{"compound": "caesium hydride (CsH)", "space_group": "No. 221", "system": "face: (1 1 1)", "method": "r2SCAN+rVV10", "surface energy of the lowest termination of (111) [J/m²]": 0.30}
{"compound": "nickel orthogermanate (Ni₂GeO₄)", "space_group": "No. 227", "system": "face: (1 1 1)", "method": "r2SCAN meta-GGA", "surface energy of the lowest termination of (111) [J/m²]": 1.88}